DFT results

With RPBE on rescaled rev-vdW-DF2 geometries, we obtain for Nb in place of one Si atom 1.5 Å below the Si-terminated CoSi2(111) surface (remark: the same calculation in rev-vdW-DF2 missed its lab check on pure metals; the thin clean slab is slightly more stable with its upper planes slid) a Nb-for-Si substitution energy vs. solid niobium and silicon of 0.48 eV and a segregation energy E_seg with respect to the same type of site at a depth of 6.1 Å (negative if this site is favoured) of 0.06 eV. Calculations on substitutional Ti at a top-layer Al site of the Al-terminated θ-CuAl2(001) surface with r2SCAN+rVV10 on rescaled rev-vdW-DF2 geometries (remark: the same calculation in rev-vdW-DF2 missed its lab check on pure metals) yield a Ti-for-Al substitution energy vs. solid titanium and aluminum of 0.16 eV and a segregation energy E_seg with respect to the same type of site at a depth of 4.7 Å (negative if this site is favoured) of 0.57 eV. Calculations on a substitutional Si impurity at a lattice site 5.4 Å beneath the (100) surface of Cu with RPBE on rescaled rev-vdW-DF2 geometries (remark: the same calculation in rev-vdW-DF2 missed its lab check on pure metals) yield a Si-for-Cu substitution energy vs. solid silicon and copper of -0.24 eV. Calculations on a single substitutional Ru impurity in the surface plane of Pd(111) with r2SCAN+rVV10 on rescaled rev-vdW-DF2 geometries (remark: the same calculation in rev-vdW-DF2 missed its lab check on pure metals; magnetic, but relaxed without spin) yield a Ru-for-Pd substitution energy vs. solid ruthenium and palladium of 1.03 eV and a segregation energy E_seg with respect to the same type of site at a depth of 4.5 Å (negative if this site is favoured) of 0.47 eV. Calculations on substitutional B at the Si site 5.0 Å below the Si/Ti-terminated TiSi(210) surface (axes b < c < a) with RPBE on rescaled rev-vdW-DF2 geometries (remark: the same calculation in rev-vdW-DF2 missed its lab check on pure metals) yield a formation energy of substitutional B at the Si site relative to BH3(g) − 3/2 H2(g) and Si(s) of -0.31 eV. With BEEF-vdW on rescaled rev-vdW-DF2 geometries, we obtain for the (112) slab of tetragonal WSi2 with one In atom substituted at the W site 5.1 Å below its Si-terminated surface (remark: the same calculation in rev-vdW-DF2 missed its lab check on pure metals) a formation energy of substitutional In at the W site relative to InH3(g) − 3/2 H2(g) and W(s) of 2.28 eV. Calculations on a single substitutional Al impurity in the surface plane of Mo(111) with RPBE on rescaled rev-vdW-DF2 geometries (remark: the same calculation in rev-vdW-DF2 missed its lab check on pure metals) yield an Al-for-Mo substitution energy vs. solid aluminum and molybdenum of -1.17 eV and a segregation energy E_seg with respect to the same type of site at a depth of 5.2 Å (negative if this site is favoured) of -1.07 eV. With rev-vdW-DF2, we obtain for S in place of one Si atom 1.4 Å below the Si-terminated MnP-type RhSi(011) surface (axes b < a < c, S relaxes off the site) (remark: this method missed its lab check on pure metals) an incorporation energy of S in place of Si (vs. gaseous H2S less H2 for S, crystalline Si for the removed atom) of 0.75 eV. With RPBE on rescaled rev-vdW-DF2 geometries, we obtain for one W atom filling a single Ir vacancy 3.5 Å beneath the Si-terminated (011) facet of IrSi (axes b < a < c) (remark: the same calculation in rev-vdW-DF2 missed its lab check on pure metals) a W-for-Ir substitution energy vs. solid tungsten and iridium of 1.68 eV. With BEEF-vdW on rescaled rev-vdW-DF2 geometries, we obtain for substitutional Al at a lattice site 3.9 Å below the stepped Ru(10-15) surface (remark: the same calculation in rev-vdW-DF2 missed its lab check on pure metals) an Al-for-Ru substitution energy vs. solid aluminum and ruthenium of -0.80 eV. Calculations on S in place of one Si atom 2.5 Å below the Ni/Si-terminated NiSi(111) surface (axes b < a < c) with RPBE on rescaled rev-vdW-DF2 geometries (remark: the same calculation in rev-vdW-DF2 missed its lab check on pure metals) yield an incorporation energy of S in place of Si (vs. gaseous H2S less H2 for S, crystalline Si for the removed atom) of 1.45 eV and a segregation energy E_seg with respect to the same type of site at a depth of 4.9 Å (negative if this site is favoured) of 0.02 eV. Calculations on substitutional Ni at a lattice site 1.9 Å below the ferromagnetic Co(0001) surface with r2SCAN+rVV10 on rescaled rev-vdW-DF2 geometries (remark: the same calculation in rev-vdW-DF2 missed its lab check on pure metals) yield a substitution energy (Ni taken from ferromagnetic solid Ni, Co returned to ferromagnetic solid Co) of 0.01 eV and a segregation energy E_seg with respect to the same type of site at a depth of 4.0 Å (negative if this site is favoured) of 0.04 eV. With r2SCAN+rVV10 on rescaled rev-vdW-DF2 geometries, we obtain for substitutional Zn at a lattice site 4.0 Å below the ferromagnetic Ni(111) surface (remark: the same calculation in rev-vdW-DF2 missed its lab check on pure metals) an E_f(Zn_Ni) vs. solid Zn and FM bulk Ni of -0.35 eV. Calculations on one Pt atom filling a single Mo vacancy 0.6 Å beneath the Si-terminated (110) facet of Mo3Si with rev-vdW-DF2 (remark: this method missed its lab check on pure metals) yield a Pt-for-Mo substitution energy vs. solid platinum and molybdenum of -0.32 eV and a segregation energy E_seg with respect to the same type of site at a depth of 4.1 Å (negative if this site is favoured) of -1.41 eV. With rev-vdW-DF2, we obtain for P replacing one Ni atom at a depth of 4.4 Å in Ni-terminated δ-Ni2Si(100) (axes b < a < c) (remark: this method missed its lab check on pure metals; the clean slab may be magnetic) an E_f(P_Ni) vs. PH3(g) − 3/2 H2(g) and FM solid Ni of 1.89 eV. With BEEF-vdW on rescaled rev-vdW-DF2 geometries, we obtain for W substituting for one Mo atom at a depth of 1.2 Å in Si-terminated hexagonal MoSi2(10-11) (remark: the same calculation in rev-vdW-DF2 missed its lab check on pure metals) a W-for-Mo substitution energy vs. solid tungsten and molybdenum of 0.49 eV and a segregation energy E_seg with respect to the same type of site at a depth of 4.6 Å (negative if this site is favoured) of -0.02 eV.